Formula & Theory & Theoretical E$_{g}$ [eV] & experiment \\
\hline
beta-diniobium carbide & HSE06 & 0.00 & NbC0.5 (alloy, orthorhombic): band gap = 0 eV (a metal, no gap) \\